Q: What does hybrid DFT (HSE06) give for Co migration by the interstitial mechanism in 4H-SiC [P63mc] (path: the lowest for long-range travel within one plane, charge 0) (remark: the supercell may bias an open shell's anisotropy; not checked against measurements)?
A: The strain derivative of the migration barrier for biaxial strain in the (001) plane (tensile positive) is -59 meV/%, the min. dE_m/dε over orientations (uniaxial stress ∥ [100], tensile ε > 0) is -92 meV/% and the max. dE_m/dε over orientations (uniaxial stress ∥ [100], tensile ε > 0) is 15 meV/%.

Q: What does hybrid DFT (HSE06) give for Ta_i diffusion in monoclinic hafnium dioxide [P21/c] (path: the lowest for long-range travel along one line, charge +2) (remark: a rival form or path lies close; the supercell may bias an open shell's anisotropy; not checked against measurements)?
A: The strain derivative of the migration barrier for biaxial strain in the (001) plane (tensile positive) is -136 meV/% and the strain derivative of the migration barrier for uniaxial stress along [100] (tensile strain positive) is 13 meV/%.

Q: What does DFT (r2SCAN) give for Cr_i diffusion in HZO [Pc] (an ordered alloy, path: the lowest for long-range travel along one line, charge +3) (remark: a rival form or path lies close; the supercell may bias an open shell's anisotropy; not checked against measurements)?
A: The strain derivative of the migration barrier for biaxial strain in the (001) plane (tensile positive) is 81 meV/% and the strain derivative of the migration barrier for uniaxial stress along [100] (tensile strain positive) is 57 meV/%.

Q: What does DFT-PBEsol give for Cr_i diffusion in β-silicon nitride (path: the lowest for long-range travel along one line, charge +1) (remark: the supercell may bias an open shell's anisotropy; not checked against measurements)?
A: The strain derivative of the migration barrier for biaxial strain in the (001) plane (tensile positive) is -14 meV/% and the strain derivative of the migration barrier for uniaxial stress along [100] (tensile strain positive) is -4 meV/%.